Computed values

We ran PET-OMAD-S (machine-learned potential) on Mg2AgInSe4 in Cm and found that its wavenumber of the lowest-lying optical phonon at the Brillouin zone centre (negative if imaginary) is 23.53 cm^-1. We ran PET-OMAD-S (machine-learned potential) on BaMgAl2Si in Imm2 and found that its wavenumber of the lowest-lying optical phonon at the Brillouin zone centre (negative if imaginary) is 104.4 cm^-1. We ran SevenNet-0 (machine-learned potential) on Zr4NiZn3 in P4/mmm and found that its wavenumber of the lowest-lying optical phonon at the Brillouin zone centre (negative if imaginary) is 53.23 cm^-1. We ran DFT-PBEsol on Co2Ni in I4/mmm and found that its wavenumber of the lowest-lying optical phonon at the Brillouin zone centre (negative if imaginary) is 181.5 cm^-1.